HSE06 predicts that a zinc atom occupying an indium lattice site in bixbyite In2O3 (charge 0, spin 1/2, on the In site with 6 O at a mean 2.19 Å, about C2 symmetry, nucleus: O with 4 In at 2.18 to 2.26 Å, 2.92 Å from the atom with the most spin, mean of 2 alike) (remark: a lower, rearranged state exists) has a principal ¹⁷O hyperfine value (smallest in size) of 3.75 MHz, a principal ¹⁷O hyperfine value (middle in size) of 3.85 MHz, a principal ¹⁷O hyperfine value (largest in size) of -10.3 MHz and a core-polarization part of the isotropic ¹⁷O hyperfine coupling of 3.96 MHz. HSE06 gives an interstitial gold atom in α-quartz SiO2 (charge 0, spin 1/2, about C1 symmetry, nucleus: O with 2 Si at 1.62 to 1.63 Å, 2.65 Å from the atom with the most spin) (remark: this charge is never the stable one) a principal ¹⁷O hyperfine value (smallest in size) of -15.2 MHz, a principal ¹⁷O hyperfine value (middle in size) of -15.3 MHz, a principal ¹⁷O hyperfine value (largest in size) of -21.9 MHz and a core-polarization part of the isotropic ¹⁷O hyperfine coupling of 1.39 MHz. HSE06 predicts that Ti on Hf's site in HfZrO4 [Pc] (polar orthorhombic phase, Hf and Zr in alternate (001) planes, charge +2, spin 1, about C1 symmetry, nucleus: O with 2 Zr at 2.02 to 2.26 Å and 1 Hf at 2.12 Å, 2.68 Å from the atom with the most spin) (remark: a lower, rearranged state exists) has a principal ¹⁷O hyperfine value (smallest in size) of 0.72 MHz, a principal ¹⁷O hyperfine value (middle in size) of -0.78 MHz, a principal ¹⁷O hyperfine value (largest in size) of -12.8 MHz and a core-polarization part of the isotropic ¹⁷O hyperfine coupling of 4.01 MHz. HSE06 gives a carbon atom occupying an aluminum lattice site complexed with an aluminum vacancy in sapphire (Al2O3) (charge 0, spin 1, about C1 symmetry, nucleus: O with 4 Al at 1.86 to 2.04 Å, 6.26 Å from the atom with the most spin) (remark: the ground state is unsure) a principal ¹⁷O hyperfine value (smallest in size) of -2.59 MHz, a principal ¹⁷O hyperfine value (middle in size) of -2.61 MHz, a principal ¹⁷O hyperfine value (largest in size) of -35.9 MHz and a core-polarization part of the isotropic ¹⁷O hyperfine coupling of 9.08 MHz. HSE06 predicts that a vacancy of O next to a vacancy of O in Si2N2O [Cmc21] (charge +1, spin 1/2, about Cs symmetry, nucleus: O with 2 Si at 1.63 to 1.64 Å, 3.61 Å from the atom with the most spin, mean of 2 alike) (remark: this charge is never the stable one) has a principal ¹⁷O hyperfine value (smallest in size) of -2.95 MHz, a principal ¹⁷O hyperfine value (middle in size) of -3.04 MHz, a principal ¹⁷O hyperfine value (largest in size) of -4.08 MHz and a core-polarization part of the isotropic ¹⁷O hyperfine coupling of 0.19 MHz. HSE06 gives a lanthanum atom occupying a hafnium lattice site complexed with an oxygen vacancy in baddeleyite-type HfO2 (charge 0, spin 1/2, on the O site with 3 Hf at a mean 2.08 Å, about C1 symmetry, nucleus: O with 3 Hf at 2.08 to 2.13 Å and 1 La at 3.13 Å, 2.13 Å from the atom with the most spin) a principal ¹⁷O hyperfine value (smallest in size) of -5.70 MHz, a principal ¹⁷O hyperfine value (middle in size) of -5.86 MHz, a principal ¹⁷O hyperfine value (largest in size) of -12.2 MHz and a core-polarization part of the isotropic ¹⁷O hyperfine coupling of 1.38 MHz. HSE06 gives a magnesium vacancy in B1 MgO (charge +1, spin 3/2, about C2v symmetry, nucleus: O with 5 Mg at 2.05 to 2.09 Å, 3.03 Å from the atom with the most spin, mean of 2 alike) (remark: HSE06, which gave the structure, may spread the hole too far) a principal ¹⁷O hyperfine value (smallest in size) of 0.07 MHz, a principal ¹⁷O hyperfine value (middle in size) of 2.65 MHz, a principal ¹⁷O hyperfine value (largest in size) of -19.4 MHz and a core-polarization part of the isotropic ¹⁷O hyperfine coupling of 7.28 MHz. HSE06 gives a copper atom occupying a zinc lattice site complexed with a zinc vacancy in zincite (ZnO) (charge +1, spin 2, about C1 symmetry, nucleus: O with 3 Zn at 2.01 Å, 5.11 Å from the atom with the most spin) (remark: the ground state is unsure; sensitive to the k-mesh) a principal ¹⁷O hyperfine value (smallest in size) of 17.8 MHz, a principal ¹⁷O hyperfine value (middle in size) of 17.9 MHz, a principal ¹⁷O hyperfine value (largest in size) of -76.8 MHz and a core-polarization part of the isotropic ¹⁷O hyperfine coupling of 27.2 MHz.